Simulation summary

p(2×2)-reconstructed Si(100) slab (initially adsorbate-free, tilted dimers) with HF added at an areal density of 5.1 nm⁻², recoil ejection of SiF2 from the surface, SiF2 with 2 Si-Si bonds to the surface given a translational kick straight out along the normal, its Si starting 1.37 Å under the highest atom, in a 1.18 nm² cell at 0 K / PBEsol on r²SCAN geometries (remark: the same calculation in r2SCAN missed its lab check on differences between elements' cohesive energies) / rigid separation energy of neutral SiF2 from the surface (no atoms relaxed): 3.43 eV